First-principles data

[HSE06 on r²SCAN geometries] a-InGaZnO4, O atom (bonded to 1 In and 2 Ga; 3.00 Å from the defect) at an O vacancy holding one H (charge +1; as H on metal; the missing O was bonded to 2 In and 1 Ga; nearest metals Ga at 1.9 Å, In at 2.1 Å, In at 2.7 Å, In at 3.5 Å and In at 3.6 Å) (remark: such values missed their lab check; a learned potential made the glass): quadrupole coupling C_Q of ¹⁷O = 5.06 MHz